{"formula": "BaSrIrH5", "sg": "P-4m2", "xc": "DD-r²SCANH with spin-orbit coupling", "calculated E_gap [eV]": 1.3}
{"formula": "alpha-LaS2", "sg": "P21/c", "xc": "HSE06", "calculated E_gap [eV]": 1.1}
{"formula": "KLuTiO4", "sg": "P21/m", "xc": "HSE06", "calculated E_gap [eV]": 3.9}
{"formula": "Rb2LiAuI6", "sg": "I4/mmm", "xc": "HSE06", "calculated E_gap [eV]": 1.2}
{"formula": "CaHo2O4", "sg": "Fd-3m", "xc": "r2SCAN", "remark": "4f levels left out", "calculated E_gap [eV]": 4.7}
{"formula": "Li2Cu5S5", "sg": "P3m1", "xc": "r2SCAN", "calculated E_gap [eV]": 0.0}
{"formula": "Lu2Pt6B", "sg": "Fm-3m", "xc": "r2SCAN", "calculated E_gap [eV]": 0.0}
{"formula": "KPaF6", "sg": "Fm-3m", "xc": "HSE06", "calculated E_gap [eV]": 7.0}